First-principles data

## C [Fd-3m], Ni on C's site, charge 0, spin 1, about C3v symmetry
PBEsol on HSE06 geometries results
total spin population on the C atoms: 1.28 electrons
total spin population on the Ni atoms: 0.72 electrons